DFT results

PBE gives Rb2Au2IBr5 (P1) (remark: doubtful: it includes the strain energy of another functional's geometry) an alloy formation enthalpy from the C2/m parent compounds RbAuI3 and RbAuBr3 of 0.277 meV/atom.